formula & space group & case & functional & result \\
\hline
trigonal C₂Hf₃O & P-3m1, No. 164 & - & r2SCAN & density of states within about 0.2 eV of the Fermi level 0.247 states/eV per atom \\
orthorhombic ordered In₀.₂Ga₀.₂Al₀.₆P & Imm2, No. 44 & -0.5% biaxial strain in the (001) plane & rMS-RPBEl & calculated smallest direct gap 1.839 eV \\